{"formula": "trigonal RbCdCrCl6", "sg": "P312, No. 149", "xc": "GAM", "largest atomic spin magnetic moment [μ_B]": 3.108}
{"formula": "rhombohedral Ba3FeO4", "sg": "R-3c, No. 167", "case": "Ga-for-Fe substitution, 1 of 4 replaced", "xc": "AM05+U", "largest atomic spin magnetic moment [μ_B]": 3.670}
{"formula": "SrV3O7", "sg": "Pmmn", "xc": "EV93", "largest atomic spin magnetic moment [μ_B]": 1.014}
{"formula": "(100) tetragonal Cs4RuO4 surface", "sg": "I4/m, No. 87", "case": "t_film = 17.0 Å", "xc": "WC", "remark": "not the ground state", "largest atomic spin magnetic moment [μ_B]": 1.265}